DFT results

RPBE on r2SCAN geometries predicts that silver impurity atoms dissolved in MoP (space group P-6m2) (rich limits set by the pure elements or spontaneous vacancies, ignoring other compounds) (remark: not checked against measurements) has an equilibrium activation energy of diffusion as an interstitial, from its most stable site (Mo-rich) of 5.47 eV and an equilibrium activation energy of diffusion as an interstitial, from its most stable site (P-rich) of 6.14 eV. PBEsol on r2SCAN geometries predicts that beryllium impurity atoms dissolved in WSi2 (space group I4/mmm) (rich limits set by the pure elements or spontaneous vacancies, ignoring other compounds) (remark: not checked against measurements; may not be converged with the cell's size; this route is in doubt) has an equilibrium activation energy of diffusion as an interstitial, from its most stable site (W-rich) of 5.55 eV and an equilibrium activation energy of diffusion as an interstitial, from its most stable site (Si-rich) of 4.88 eV. PBEsol on r2SCAN geometries predicts that cobalt impurity atoms dissolved in IrO2 (space group P42/mnm) (rich limits set by the pure elements or spontaneous vacancies, ignoring other compounds) (remark: not checked against measurements) has an equilibrium activation energy of diffusion as an interstitial, from its most stable site (Ir-rich) of 3.55 eV and an equilibrium activation energy of diffusion as an interstitial, from its most stable site (O-rich) of 6.20 eV. optB86b-vdW on r2SCAN geometries predicts that palladium impurity atoms dissolved in Zr (space group P63/mmc) (remark: the same calculation in r2SCAN missed its lab check) has an equilibrium activation energy of diffusion as an interstitial, from its most stable site of 1.67 eV.